DFT results

PbBiO2At (I4mm)
functional: r²SCAN
electron effective mass: 0.32 m₀

Ba₃SrSi₂ (Pmc2₁)
functional: r²SCAN
electron effective mass: 0.61 m₀

Li₄MnGeO₆ (C2)
functional: r2SCAN+U
electron effective mass: 6.90 m₀

Mn₅CrO₈ (C2/m)
functional: r2SCAN+U
electron effective mass: 1.60 m₀

Rb₄BiPu₃O₁₂ (I4/mmm)
functional: r²SCAN
electron effective mass: 1.00 m₀

Rb₂SeS₃ (C2/c)
functional: r2SCAN+rVV10
electron effective mass: 1.00 m₀

ReSe2Cl12 (Fdd2)
functional: r2SCAN+rVV10
electron effective mass: 13.00 m₀

Ba₂Ag₂SbAs (P6̄m2)
functional: r2SCAN+rVV10
electron effective mass: 0.09 m₀